At the rev-vdW-DF2 level, CH2CH adsorbed on Si-terminated ZrSi2(021) (axes c < a < b) shows a q_ads (Bader) of -0.87 e, an adsorbate-induced work function change, one adsorbate per 0.92 nm² of -0.35 eV and a highest harmonic vibrational frequency of the adsorbate of 3100 cm-1.
At the rev-vdW-DF2 level, adsorbed NH2 on Mo(110) with preadsorbed F at 10.7 atoms/nm² (surface cell area 1.12 nm²) (remark: the layer has a lower arrangement that the search missed) shows a q_ads (Bader) of -0.39 e, a ΔΦ_ads of -0.34 eV and a highest harmonic vibrational frequency of the adsorbate of 3415 cm-1.
According to rev-vdW-DF2, CH3CH2CH2 on Si-terminated C54-TiSi2(111) has a q_ads (Bader) of -0.65 e, an adsorbate-induced work function change, one adsorbate per 1.36 nm² of -0.32 eV and a highest harmonic vibrational frequency of the adsorbate of 3008 cm-1.
According to rev-vdW-DF2, HCO adsorbed on Ru(0001) precovered with 1.3 PhEt per nm² (1.59 nm² cell, PhEt: ethylbenzene) (remark: an adsorbed state may be short-lived) has a q_ads (Bader) of -0.51 e, a ΔΦ_ads of -0.01 eV and a highest harmonic vibrational frequency of the adsorbate of 2827 cm-1.